First-principles data

Calculations on SiO2 in P6222, #180 with DFT-LDA yield a total energy with respect to the C2221 structure of -4.98 meV/atom.